DFT results

formula, symmetry, functional, result
cubic Hf6Pt7Al16, "Fm-3m, #225", r2SCAN, bulk modulus K 161 GPa
monoclinic FrBiMgTe3, "P21/m, #11", r²SCAN+rVV10, electric field gradient V_zz at Fr -9.13 ×10²¹ V/m²; electric field gradient asymmetry η at the francium nucleus 0.82; electric field gradient V_zz at Bi -8.90 ×10²¹ V/m²; electric field gradient asymmetry η at the bismuth nucleus 0.02; magnitude of the Bi quadrupole coupling constant 90.8 MHz; highest Bi NQR frequency 15.1 MHz
Ti6Rh2Al, C2/m, r2SCAN, saturation magnetisation μ_0M_s 0.20 T; spin polarization at the Fermi level -2 %
trigonal Li3LuP2, "P-3m1, #164", r2SCAN, theoretical VBM–CBM gap 0.52 eV